Compound & Case & Functional & Remark & ω_harm [cm-1] & Harmonic vibrational frequency upon H-to-D isotopic substitution [cm-1] \\
\hline
α-cristobalite SiO2(101) slab bearing 4.9 single silanols (≡Si-OH) per square nanometer of surface & band of the Si-O stretch of OH bonded to Si (the higher in wavenumber of 2 such; one mode per cell) at the reacting site after the step O-SiMe3* + ZrCp(NMe2)3 → O-Zr(C5H5)(NMe2)2* + SiMe3(NMe2) (earlier: SiMe3(NMe2) binds at O-H and loses NMe2 as HNMe2), supercell cross-section 1.6 nm² & r2SCAN+rVV10 & such values missed their lab check in r2SCAN+rVV10; the product may have lower forms & 975 & 966 \\